Compound	Symmetry	Case	experimental value	Theory	Remark	Result
hexagonal Ru<sub>3</sub>Ni	P-6m2	(0001)-plane biaxial strain: +3%, cell clamped out of plane	-	PBEsol	-	density of states within about 0.2 eV of the Fermi energy 1.024 states/eV per atom; avg. Fermi velocity v<sub>F</sub> 3.938 10⁵ m/s; E<sub>strain</sub> 48.55 meV/atom; mean in-plane normal stress in the tension-positive convention 18.79 GPa
hexagonal LaPt<sub>3</sub>Ga<sub>2</sub>	P6/mmm	(0001)-plane biaxial strain: +3%, cell clamped out of plane	-	r²SCAN	-	density of states within about 0.2 eV of the Fermi energy 0.374 states/eV per atom; E<sub>strain</sub> 32.87 meV/atom; mean in-plane normal stress in the tension-positive convention 8.867 GPa
orthorhombic LaFe<sub>2</sub>AsN	Cmcm	(100)-plane biaxial strain: +2%, cell clamped out of plane	-	PBEsol	-	density of states within about 0.2 eV of the Fermi energy 0.617 states/eV per atom; mean in-plane normal stress in the tension-positive convention 7.176 GPa
cubic ScN	-	uniaxially strained by +1% along [001]	-	optB88-vdW	-	density of states within about 0.2 eV of the Fermi energy 0.018 states/eV per atom; E<sub>strain</sub> 1.173 meV/atom; σ (uniaxial, tension positive) 3.245 GPa
cubic MoNi<sub>2</sub>Sn	Fm-3m	-	-	PBE	-	density of states within about 0.2 eV of the Fermi energy 1.005 states/eV per atom; avg. Fermi velocity v<sub>F</sub> 2.329 10⁵ m/s; spin polarization near the Fermi level 37.07 %; largest single-site spin moment (m<sub>max</sub>) 0.847 Bohr magnetons
fcc Cu	-	-	shear modulus = 48.3 GPa (293 K, 99.9% purity), C11 = 176.2 GPa (fcc), C12 = 122.5 GPa (fcc, single crystal, 298 K)	vdW-DF2	-	density of states within about 0.2 eV of the Fermi energy 0.296 states/eV per atom; avg. Fermi velocity v<sub>F</sub> 11.54 10⁵ m/s; Hill-averaged shear modulus G<sub>H</sub> 33.37 GPa; C<sub>11</sub> 126.7 GPa; C<sub>12</sub> 94.15 GPa
hexagonal ZrWN<sub>2</sub>	P-6m2	-	-	PBEsol	-	density of states within about 0.2 eV of the Fermi energy 0.229 states/eV per atom; avg. Fermi velocity v<sub>F</sub> 2.861 10⁵ m/s
orthorhombic Zr<sub>2</sub>GaBi	Amm2	[001], [010] shear strain component = +1.5%	-	PBE	-	density of states within about 0.2 eV of the Fermi energy 0.363 states/eV per atom; avg. Fermi velocity v<sub>F</sub> 3.616 10⁵ m/s
PdSe	Fm-3m	-	-	WC	-	density of states within about 0.2 eV of the Fermi energy 0.579 states/eV per atom; avg. Fermi velocity v<sub>F</sub> 9.390 10⁵ m/s; Hill-averaged shear modulus G<sub>H</sub> 26.13 GPa; isotropic Young's modulus in the Voigt–Reuss–Hill (VRH) scheme 73.38 GPa; C<sub>11</sub> 248.5 GPa; C<sub>12</sub> 67.52 GPa
rock-salt InP	Fm-3m	-	InP (F-43m): shear modulus = 33 GPa, Young's modulus = 89 GPa	PBE	-	density of states within about 0.2 eV of the Fermi energy 0.556 states/eV per atom; avg. Fermi velocity v<sub>F</sub> 7.030 10⁵ m/s; Hill-averaged shear modulus G<sub>H</sub> 36.55 GPa; isotropic Young's modulus in the Voigt–Reuss–Hill (VRH) scheme 94.28 GPa; total energy per atom referenced to the wurtzite (B4) structure 240.7 meV/atom
tetragonal BaSnO<sub>2</sub>S	P4/mmm	under 2 GPa	-	PBE+D3	doubtful	density of states within about 0.2 eV of the Fermi energy 0.083 states/eV per atom
PbGe3	R3m	-	-	LDA	-	density of states within about 0.2 eV of the Fermi energy 0.151 states/eV per atom; avg. Fermi velocity v<sub>F</sub> 6.393 10⁵ m/s
CoZnTe2	R3m	-	-	r2SCAN+rVV10	-	density of states within about 0.2 eV of the Fermi energy 0.463 states/eV per atom; avg. Fermi velocity v<sub>F</sub> 3.269 10⁵ m/s; spin polarization near the Fermi level -30.46 %; largest single-site spin moment (m<sub>max</sub>) 2.002 Bohr magnetons
PtCuSn2	P-3m1	-1.6% biaxial strain in the (0001) plane	-	PBE	-	density of states within about 0.2 eV of the Fermi energy 0.333 states/eV per atom; avg. Fermi velocity v<sub>F</sub> 9.701 10⁵ m/s
AlB2-type YB<sub>2</sub>	-	uniaxially strained by +0.75% along [1-100]	-	optB88-vdW	-	density of states within about 0.2 eV of the Fermi energy 0.310 states/eV per atom; avg. Fermi velocity v<sub>F</sub> 6.095 10⁵ m/s
Ba2PbSnO6	P4/mmm	-0.75% biaxial strain in the (001) plane	-	PBEsol	-	density of states within about 0.2 eV of the Fermi energy 0.038 states/eV per atom; E<sub>strain</sub> 1.676 meV/atom; mean in-plane normal stress in the tension-positive convention -2.203 GPa